Y₂FeGaO₆ (P2₁/c, #14), gap: HSE06, wavelength: 256, period: 103, width: 31, height: 155
functional: Meep, on r²SCAN+U with the gap of HSE06
extinction ratio of the wire grid at 256 nm: 10.6 dB
256 nm transmittance as a wire-grid polarizer: 69 %